interstitial oxygen near the interface between amorphous HfO2 and the underlying amorphous InGa3Zn2O8, 6.3 Å into the amorphous InGa3Zn2O8 from interface 1, bonded to 1 Ga + 1 O at charge +1, bonded to 1 Ga + 1 In + 2 Zn at charge -2 by TASK (remark: one site in one model; the glass itself may hold the carrier; the same calculation in HSE06 missed its lab check) -> ε(+1/0) − E_VBM, a-InGa3Zn2O8 0.32 eV
interstitial Ga near the interface of amorphous Al2O3 on amorphous InGa3Zn2O8, 5.2 Å into the amorphous Al2O3 from interface 2, bonded to 4 O at charge +3, bonded to 1 O at charge +1 by HSE06 (remark: one site in one model; one charge is only metastable; this method missed its lab check) -> ε(+3/+2) − E_VBM, a-InGa3Zn2O8 3.59 eV, energy from the +3/+2 transition level up to the amorphous InGa3Zn2O8 CBM -0.73 eV, ε(+3/+2) − E_VBM, a-Al2O3 3.30 eV, energy from the +3/+2 transition level up to the amorphous Al2O3 CBM 2.14 eV, ε(+3/+1) − E_VBM, a-InGa3Zn2O8 3.32 eV, energy from the +3/+1 transition level up to the amorphous InGa3Zn2O8 CBM -0.46 eV